Simulation summary

According to DFT-r2SCAN, Zn substituting for Ge in BaMgAgGe2 (I-4m2) (1 in 18) has an average DOS within approximately ±0.4 eV of the Fermi level of 0.274 states/eV per atom.

According to vdW-DF2, infinite-layer NiO2Pr has a magnetic moment of 0.50 μB per atom.

According to HISS+SOC, the (11-20) face of KTe2Zr (R3m) (4.1 Å film) (remark: doubtful: it includes the strain energy of another functional's geometry) has a surface energy σ of 0.27 J/m².

According to r2SCAN+rVV10, Cd7HgSe7Te (Cm) has a calculated maximum gap around the Fermi energy of 0.527 eV and a calculated energy gap between occupied and unoccupied states of 0.527 eV.

At the HISS level, the (100) face of CuGe2PtSr (I-4m2) (6.4 Å film) (remark: doubtful) shows an average DOS within approximately ±0.2 eV of the Fermi level of 0.391 states/eV per atom.

At the DFT-r2SCAN level, C5NTa6 (Amm2) shows a volume of 12.1 Å^3/atom.

According to DFT-r2SCAN, the point defect V_Pd⁰ in AuCa4Pd2 (R-3m) (28-atom cell) has a mean outward relaxation of the nearest neighbours around the defect of 0.081 Å and a maximum host-atom displacement of 0.219 Å.

At the DFT-r2SCAN level, the point defect V_O⁰ in Ba2Cl2O2Zn (C2/m) (28-atom cell, from the pure elements) shows a formation energy E_f of 4.56 eV.